Relaxed structures from a DFT study of the etch step *In + *PH2 + HF(g) → *In-F + PH3(g) (HF turning PH2 into PH3; once the site has reacted with 2 HF) on bare InP(110)

They can include metastable forms, forms that only their symmetry keeps from distorting, and reference structures, such as a clean host or a free molecule. Many lattices were held, and may come from another functional. Learned potentials proposed many of the starting structures, and made any amorphous part.

A slab (3 F, 3 H, 30 In and 30 P atoms), relaxed in r2SCAN+rVV10 with the first 24 atoms held:
66
Lattice="12.4857 0 0 0 11.7716 0 0 0 25" pbc="T T F"
P 2.082 1.655 6
P 6.243 1.657 6.001
P 10.404 1.655 6
P 2.081 7.543 6.002
P 6.243 7.545 6.001
P 10.405 7.543 6.002
In 0 0.414 6.651
In 4.163 0.413 6.651
In 8.323 0.413 6.651
In 0 6.3 6.651
In 4.162 6.301 6.651
In 8.323 6.301 6.651
In 2.083 2.927 8.23
In 6.243 2.928 8.231
In 10.403 2.927 8.23
In 2.08 8.813 8.234
In 6.243 8.815 8.232
In 10.406 8.813 8.234
P 0 4.403 8.308
P 4.162 4.407 8.311
P 8.323 4.407 8.311
P 0 10.293 8.313
P 4.161 10.292 8.313
P 8.325 10.292 8.313
P 6.24 1.427 10.327
P 2.062 1.492 10.367
P 10.4 1.516 10.399
In 4.19 5.903 10.392
In 8.348 5.919 10.392
In 12.473 5.888 10.385
P 2.081 7.367 10.379
P 6.252 7.422 10.42
P 10.418 7.418 10.398
In 4.113 11.756 10.434
In 8.356 11.755 10.404
In 12.461 11.769 10.4
In 6.366 3.015 12.27
P 0.032 4.394 12.444
In 2.118 2.908 12.493
P 4.228 4.352 12.451
P 8.429 4.426 12.487
In 2.019 8.777 12.53
P 4.095 10.296 12.528
P 8.296 10.307 12.483
P 12.473 10.347 12.486
In 10.474 2.863 12.601
In 6.213 8.836 12.608
In 10.407 8.851 12.557
F 6.81 1.567 13.793
In 4.172 6.249 14.097
In 0.004 6.269 14.12
In 8.35 6.335 14.142
In 8.479 0.247 14.335
In 0.056 0.353 14.351
In 3.285 11.57 14.559
P 2.044 1.915 14.791
P 2.104 7.481 14.76
P 6.229 7.502 14.8
P 10.437 7.555 14.783
P 10.435 1.686 14.867
F 1.448 10.67 15.336
F 7.456 11.302 15.907
P 4.51 10.473 16.606
H 5.923 10.482 16.59
H 4.133 9.138 16.822
H 4.183 11.061 17.842

A slab (3 F, 3 H, 30 In and 30 P atoms), relaxed in r2SCAN+rVV10 with the first 24 atoms held:
66
Lattice="12.4857 0 0 0 11.7716 0 0 0 25" pbc="T T F"
P 2.082 1.655 6
P 6.243 1.657 6.001
P 10.404 1.655 6
P 2.081 7.543 6.002
P 6.243 7.545 6.001
P 10.405 7.543 6.002
In 0 0.414 6.651
In 4.163 0.413 6.651
In 8.323 0.413 6.651
In 0 6.3 6.651
In 4.162 6.301 6.651
In 8.323 6.301 6.651
In 2.083 2.927 8.23
In 6.243 2.928 8.231
In 10.403 2.927 8.23
In 2.08 8.813 8.234
In 6.243 8.815 8.232
In 10.406 8.813 8.234
P 0 4.403 8.308
P 4.162 4.407 8.311
P 8.323 4.407 8.311
P 0 10.293 8.313
P 4.161 10.292 8.313
P 8.325 10.292 8.313
P 6.233 1.439 10.315
P 2.066 1.498 10.382
P 10.408 1.496 10.387
In 0.001 5.863 10.408
In 4.141 5.895 10.404
In 8.363 5.948 10.365
P 2.064 7.392 10.404
P 6.236 7.385 10.388
P 10.441 7.423 10.399
In 4.113 11.756 10.424
In 8.351 11.763 10.402
In 12.482 11.754 10.421
In 6.315 3.126 12.172
P 8.405 4.469 12.448
P 0.009 4.334 12.462
P 4.162 4.384 12.504
In 6.212 8.812 12.541
P 0.004 10.322 12.541
P 4.143 10.302 12.498
P 8.296 10.298 12.473
In 2.106 2.846 12.567
In 10.402 2.863 12.567
In 2.074 8.798 12.583
In 10.404 8.84 12.569
F 6.822 1.743 13.704
In 12.473 6.239 14.103
In 8.314 6.346 14.134
In 4.143 6.309 14.158
In 8.314 0.237 14.343
In 12.48 0.437 14.252
In 3.836 11.661 14.634
P 2.093 1.705 14.838
P 10.337 1.658 14.832
P 2.038 7.491 14.794
P 10.42 7.529 14.776
P 6.226 7.556 14.786
P 6.205 11.67 15.809
F 3.061 10.274 15.94
H 6.215 0.964 16.731
H 6.236 10.585 16.707
H 3.505 10.824 17.267
F 3.927 11.341 17.961

A slab (3 F, 3 H, 30 In and 30 P atoms), relaxed in r2SCAN+rVV10 with the first 24 atoms held:
66
Lattice="12.4857 0 0 0 11.7716 0 0 0 25" pbc="T T F"
P 2.082 1.655 6
P 6.243 1.657 6.001
P 10.404 1.655 6
P 2.081 7.543 6.002
P 6.243 7.545 6.001
P 10.405 7.543 6.002
In 0 0.414 6.651
In 4.163 0.413 6.651
In 8.323 0.413 6.651
In 0 6.3 6.651
In 4.162 6.301 6.651
In 8.323 6.301 6.651
In 2.083 2.927 8.23
In 6.243 2.928 8.231
In 10.403 2.927 8.23
In 2.08 8.813 8.234
In 6.243 8.815 8.232
In 10.406 8.813 8.234
P 0 4.403 8.308
P 4.162 4.407 8.311
P 8.323 4.407 8.311
P 0 10.293 8.313
P 4.161 10.292 8.313
P 8.325 10.292 8.313
P 6.236 1.432 10.317
P 2.066 1.491 10.367
P 10.406 1.5 10.403
In 4.155 5.913 10.384
In 8.379 5.93 10.376
In 12.457 5.875 10.4
P 2.058 7.378 10.4
P 6.251 7.386 10.386
P 10.426 7.444 10.412
In 4.114 11.753 10.427
In 8.356 11.758 10.415
In 12.469 11.757 10.417
In 6.343 3.099 12.19
P 12.455 4.331 12.44
P 8.457 4.409 12.444
In 2.098 2.922 12.484
P 4.205 4.399 12.465
In 6.212 8.833 12.515
P 0.001 10.337 12.519
P 4.107 10.301 12.516
P 8.281 10.309 12.5
In 2.038 8.797 12.569
In 10.407 8.863 12.596
In 10.425 2.745 12.671
F 6.831 1.725 13.731
In 0.031 6.212 14.095
In 4.154 6.282 14.139
In 8.413 6.297 14.094
In 0.159 0.3 14.406
In 8.25 0.142 14.474
In 3.573 11.756 14.544
P 6.295 7.492 14.718
P 2.059 1.954 14.789
P 2.08 7.482 14.792
P 10.479 7.51 14.787
P 10.369 1.491 14.919
F 1.825 10.704 15.278
H 7.522 9.002 15.672
P 5.932 0.034 15.796
F 8.189 9.651 15.924
H 5.867 1.272 16.473
H 5.934 10.966 16.933

A slab (3 F, 3 H, 30 In and 30 P atoms), relaxed in r2SCAN+rVV10 with the first 24 atoms held:
66
Lattice="12.4857 0 0 0 11.7716 0 0 0 25" pbc="T T F"
P 2.082 1.655 6
P 6.243 1.657 6.001
P 10.404 1.655 6
P 2.081 7.543 6.002
P 6.243 7.545 6.001
P 10.405 7.543 6.002
In 0 0.414 6.651
In 4.163 0.413 6.651
In 8.323 0.413 6.651
In 0 6.3 6.651
In 4.162 6.301 6.651
In 8.323 6.301 6.651
In 2.083 2.927 8.23
In 6.243 2.928 8.231
In 10.403 2.927 8.23
In 2.08 8.813 8.234
In 6.243 8.815 8.232
In 10.406 8.813 8.234
P 0 4.403 8.308
P 4.162 4.407 8.311
P 8.323 4.407 8.311
P 0 10.293 8.313
P 4.161 10.292 8.313
P 8.325 10.292 8.313
P 6.235 1.432 10.32
P 2.066 1.492 10.368
P 10.406 1.502 10.403
In 4.156 5.913 10.383
In 8.379 5.933 10.375
In 12.457 5.874 10.399
P 2.059 7.378 10.399
P 6.25 7.389 10.388
P 10.427 7.445 10.413
In 4.113 11.752 10.427
In 8.356 11.759 10.413
In 12.468 11.757 10.416
In 6.345 3.1 12.191
P 12.46 4.333 12.44
P 8.458 4.412 12.443
In 2.101 2.923 12.485
P 4.208 4.4 12.465
In 6.214 8.836 12.516
P 0.004 10.34 12.518
P 4.106 10.302 12.517
P 8.284 10.312 12.495
In 2.04 8.796 12.569
In 10.411 8.866 12.597
In 10.428 2.75 12.669
F 6.833 1.74 13.749
In 0.039 6.215 14.094
In 4.164 6.284 14.138
In 8.419 6.299 14.094
In 0.158 0.305 14.406
In 8.249 0.152 14.463
In 3.566 11.758 14.544
P 6.302 7.498 14.722
P 2.059 1.959 14.791
P 2.089 7.482 14.792
P 10.487 7.51 14.785
P 10.366 1.499 14.918
F 1.808 10.712 15.281
H 7.569 9.015 15.666
P 5.927 11.755 15.789
F 8.245 9.657 15.906
H 5.873 1.151 16.582
H 5.931 10.813 16.841

A slab (3 F, 30 In and 29 P atoms), relaxed in r2SCAN+rVV10 with the first 24 atoms held:
62
Lattice="12.4857 0 0 0 11.7716 0 0 0 25" pbc="T T F"
P 2.082 1.655 6
P 6.243 1.657 6.001
P 10.404 1.655 6
P 2.081 7.543 6.002
P 6.243 7.545 6.001
P 10.405 7.543 6.002
In 0 0.414 6.651
In 4.163 0.413 6.651
In 8.323 0.413 6.651
In 0 6.3 6.651
In 4.162 6.301 6.651
In 8.323 6.301 6.651
In 2.083 2.927 8.23
In 6.243 2.928 8.231
In 10.403 2.927 8.23
In 2.08 8.813 8.234
In 6.243 8.815 8.232
In 10.406 8.813 8.234
P 0 4.403 8.308
P 4.162 4.407 8.311
P 8.323 4.407 8.311
P 0 10.293 8.313
P 4.161 10.292 8.313
P 8.325 10.292 8.313
P 6.223 1.425 10.326
P 2.06 1.491 10.361
P 10.397 1.507 10.406
In 0.004 5.9 10.379
In 4.188 5.913 10.395
In 8.341 5.927 10.389
P 2.086 7.388 10.396
P 6.253 7.435 10.431
P 10.42 7.414 10.39
In 4.1 11.736 10.438
In 8.339 11.762 10.384
In 12.465 11.761 10.407
In 6.358 3.035 12.249
P 0.052 4.403 12.435
P 8.262 10.234 12.448
In 2.132 2.901 12.49
P 4.227 4.369 12.46
P 8.432 4.424 12.478
P 4.07 10.339 12.55
P 12.464 10.344 12.499
In 10.501 2.901 12.583
In 2.031 8.802 12.572
In 6.111 8.825 12.65
In 10.424 8.817 12.56
F 6.925 1.557 13.746
In 8.664 0.318 14.019
In 4.158 6.249 14.146
In 0.014 6.268 14.128
In 8.317 6.329 14.138
In 0.18 0.335 14.359
In 3.468 11.69 14.656
P 2.065 1.968 14.798
P 2.089 7.489 14.788
P 6.224 7.503 14.835
P 10.422 7.529 14.776
P 10.495 1.675 14.879
F 1.614 10.7 15.301
F 4.978 11.234 15.849

A slab (3 F, 30 In and 29 P atoms), relaxed in r2SCAN+rVV10 with the first 24 atoms held:
62
Lattice="12.4857 0 0 0 11.7716 0 0 0 25" pbc="T T F"
P 2.082 1.655 6
P 6.243 1.657 6.001
P 10.404 1.655 6
P 2.081 7.543 6.002
P 6.243 7.545 6.001
P 10.405 7.543 6.002
In 0 0.414 6.651
In 4.163 0.413 6.651
In 8.323 0.413 6.651
In 0 6.3 6.651
In 4.162 6.301 6.651
In 8.323 6.301 6.651
In 2.083 2.927 8.23
In 6.243 2.928 8.231
In 10.403 2.927 8.23
In 2.08 8.813 8.234
In 6.243 8.815 8.232
In 10.406 8.813 8.234
P 0 4.403 8.308
P 4.162 4.407 8.311
P 8.323 4.407 8.311
P 0 10.293 8.313
P 4.161 10.292 8.313
P 8.325 10.292 8.313
P 6.237 1.459 10.332
In 8.38 5.962 10.348
In 4.118 0.002 10.408
In 8.35 0 10.394
P 2.067 1.507 10.391
P 10.407 1.504 10.398
In 0.002 5.838 10.427
In 4.132 5.894 10.404
P 2.055 7.387 10.401
P 6.238 7.368 10.375
P 10.456 7.429 10.404
In 12.482 11.763 10.419
In 6.302 3.2 12.15
P 8.421 4.492 12.425
P 4.168 10.277 12.441
P 8.272 10.276 12.449
P 0.021 4.306 12.505
P 4.137 4.411 12.523
In 6.21 8.774 12.537
P 0.001 10.327 12.533
In 2.127 2.807 12.613
In 10.387 2.857 12.597
In 2.077 8.811 12.566
In 10.407 8.846 12.581
F 6.859 1.92 13.748
In 0.003 6.256 14.105
In 8.315 6.346 14.134
In 8.141 0.285 14.232
In 4.154 6.346 14.179
In 12.467 0.414 14.279
In 4.002 11.555 14.62
P 2.042 7.536 14.794
P 10.425 7.528 14.778
P 6.245 7.569 14.804
P 2.171 1.589 14.857
P 10.259 1.603 14.851
F 6.2 11.586 15.038
F 3.721 10.202 16.031

A slab (3 F, 30 In and 29 P atoms), relaxed in r2SCAN+rVV10 with the first 24 atoms held:
62
Lattice="12.4857 0 0 0 11.7716 0 0 0 25" pbc="T T F"
P 2.082 1.655 6
P 6.243 1.657 6.001
P 10.404 1.655 6
P 2.081 7.544 6.002
P 6.243 7.545 6.001
P 10.405 7.544 6.002
In 0 0.414 6.65
In 4.163 0.413 6.651
In 8.323 0.413 6.651
In 0 6.3 6.651
In 4.162 6.301 6.651
In 8.323 6.301 6.651
In 2.083 2.927 8.23
In 6.243 2.928 8.231
In 10.403 2.927 8.23
In 2.08 8.813 8.234
In 6.243 8.815 8.232
In 10.406 8.813 8.234
P 0 4.403 8.308
P 4.162 4.407 8.311
P 8.323 4.407 8.311
P 0 10.294 8.313
P 4.161 10.292 8.313
P 8.325 10.292 8.313
P 6.236 1.458 10.333
In 8.381 5.966 10.345
In 4.119 0 10.41
In 8.351 -0.001 10.394
P 2.067 1.506 10.391
P 10.407 1.505 10.398
In 0 5.84 10.427
In 4.132 5.896 10.403
P 2.054 7.387 10.4
P 6.238 7.37 10.376
P 10.457 7.431 10.405
In 12.481 11.762 10.419
In 6.305 3.204 12.145
P 8.424 4.497 12.422
P 4.164 10.274 12.443
P 8.273 10.276 12.448
P 0.021 4.31 12.506
P 4.138 4.411 12.52
In 6.209 8.776 12.54
P 0 10.326 12.533
In 2.125 2.81 12.61
In 10.388 2.859 12.596
In 2.072 8.807 12.566
In 10.406 8.846 12.584
F 6.878 1.933 13.745
In 0.003 6.257 14.111
In 8.315 6.344 14.134
In 8.147 0.289 14.226
In 4.156 6.343 14.179
In 12.47 0.416 14.275
In 4.004 11.563 14.618
P 2.045 7.535 14.796
P 10.424 7.528 14.782
P 6.245 7.567 14.806
P 2.171 1.595 14.855
P 10.263 1.604 14.85
F 6.203 11.592 15.018
F 3.743 10.244 16.063

A slab (3 F, 30 In and 29 P atoms), relaxed in r2SCAN+rVV10 with the first 24 atoms held:
62
Lattice="12.4857 0 0 0 11.7716 0 0 0 25" pbc="T T F"
P 2.082 1.655 6
P 6.243 1.657 6.001
P 10.404 1.655 6
P 2.081 7.543 6.002
P 6.243 7.545 6.001
P 10.405 7.543 6.002
In 0 0.414 6.651
In 4.163 0.413 6.651
In 8.323 0.413 6.651
In 0 6.3 6.651
In 4.162 6.301 6.651
In 8.323 6.301 6.651
In 2.083 2.927 8.23
In 6.243 2.928 8.231
In 10.403 2.927 8.23
In 2.08 8.813 8.234
In 6.243 8.815 8.232
In 10.406 8.813 8.234
P 0 4.403 8.308
P 4.162 4.407 8.311
P 8.323 4.407 8.311
P 0 10.293 8.313
P 4.161 10.292 8.313
P 8.325 10.292 8.313
P 6.272 1.461 10.304
In 0.011 0.018 10.405
In 4.156 0.014 10.422
In 8.371 0.016 10.377
P 2.09 1.517 10.423
P 10.421 1.524 10.417
In 12.459 5.812 10.44
In 4.112 5.918 10.384
In 8.359 5.927 10.367
P 2.013 7.367 10.375
P 6.235 7.36 10.364
P 10.43 7.409 10.404
In 6.187 3.079 12.251
P 8.337 4.453 12.433
P 4.115 10.153 12.394
P 8.247 10.282 12.437
P 0.009 4.299 12.542
P 4.103 4.496 12.505
In 6.218 8.744 12.526
In 1.995 8.758 12.534
P 12.448 10.312 12.5
In 10.346 2.877 12.631
In 10.37 8.828 12.57
In 2.161 2.813 12.67
F 4.679 1.578 12.951
F 7.128 2.057 13.897
In 8.301 6.306 14.124
In 12.451 6.255 14.13
In 4.032 0.06 14.244
In 8.163 0.265 14.234
In 4.137 6.377 14.168
In 12.408 0.358 14.263
P 10.387 7.534 14.786
P 2.013 7.551 14.801
P 6.244 7.569 14.808
P 2.071 1.525 14.942
P 10.266 1.573 14.879
F 6.091 11.623 14.956

A slab (3 F, 30 In and 29 P atoms), relaxed in r2SCAN+rVV10 with the first 24 atoms held:
62
Lattice="12.4857 0 0 0 11.7716 0 0 0 25" pbc="T T F"
P 2.082 1.655 6
P 6.243 1.657 6.001
P 10.404 1.655 6
P 2.081 7.543 6.002
P 6.243 7.545 6.001
P 10.405 7.543 6.002
In 0 0.414 6.651
In 4.163 0.413 6.651
In 8.323 0.413 6.651
In 0 6.3 6.651
In 4.162 6.301 6.651
In 8.323 6.301 6.651
In 2.083 2.927 8.23
In 6.243 2.928 8.231
In 10.403 2.927 8.23
In 2.08 8.813 8.234
In 6.243 8.815 8.232
In 10.406 8.813 8.234
P 0 4.403 8.308
P 4.162 4.407 8.311
P 8.323 4.407 8.311
P 0 10.293 8.313
P 4.161 10.292 8.313
P 8.325 10.292 8.313
P 6.244 1.431 10.323
P 2.067 1.489 10.374
P 10.4 1.51 10.396
In 4.187 5.907 10.394
In 8.345 5.927 10.389
In 12.464 5.888 10.385
P 2.076 7.367 10.381
P 6.248 7.429 10.429
P 10.417 7.422 10.396
In 4.127 11.759 10.426
In 8.357 11.751 10.404
In 12.46 11.767 10.401
In 6.353 3.043 12.248
P 12.471 4.386 12.443
In 2.091 2.954 12.47
P 4.215 4.369 12.459
P 8.427 4.429 12.476
P 4.128 10.245 12.511
P 8.318 10.313 12.482
P 12.479 10.341 12.487
In 10.438 2.83 12.615
In 2.012 8.752 12.552
In 10.409 8.842 12.564
In 6.28 8.81 12.653
F 6.791 1.611 13.757
In 0.009 6.259 14.125
In 4.191 6.261 14.125
In 8.35 6.314 14.161
In 3.223 11.705 14.3
In 8.374 0.229 14.383
In 0.012 0.331 14.367
P 1.977 1.964 14.792
P 2.101 7.471 14.774
P 6.249 7.497 14.843
P 10.441 7.542 14.783
P 10.378 1.644 14.885
F 1.57 10.69 15.244
F 7.1 11.27 15.711
